Simulation summary

NaAgCdGeO4 in I-4
functional: r2SCAN meta-GGA
lowest optical phonon at the zone centre (negative if imaginary): 46.43 cm⁻¹

Pd2YMg2 in #139
functional: r2SCAN meta-GGA
lowest optical phonon at the zone centre (negative if imaginary): 90.49 cm⁻¹

Y2GaScInN5 in #8
functional: DFT (PBEsol)
lowest optical phonon at the zone centre (negative if imaginary): 75.44 cm⁻¹
mean electronic relative permittivity: 6.879
long-wavelength refractive index (mean over directions): 2.623

ordered WVSi1.5Ge0.5 in #6
functional: PET-OMAD-S (machine-learned potential)
lowest optical phonon at the zone centre (negative if imaginary): 87.72 cm⁻¹

LuFrTe2 in #194
functional: r2SCAN+D3(BJ)
lowest optical phonon at the zone centre (negative if imaginary): 25.92 cm⁻¹
mean electronic relative permittivity: 6.138
long-wavelength refractive index (mean over directions): 2.478
birefringence (extraordinary less ordinary index): -0.178

Ti4N3 in #65, under uniaxial strain of -0.75% in the [010] direction
functional: MACE-MPA-0 (machine-learned potential)
lowest optical phonon at the zone centre (negative if imaginary): 187.3 cm⁻¹

niobium(II) sulfide in #187, -1% biaxial strain parallel to (10-10)
functional: r2SCAN meta-GGA
lowest optical phonon at the zone centre (negative if imaginary): 361.6 cm⁻¹

Sc6Al2O in Fm-3m
functional: SevenNet-0 (machine-learned potential)
lowest optical phonon at the zone centre (negative if imaginary): 71.20 cm⁻¹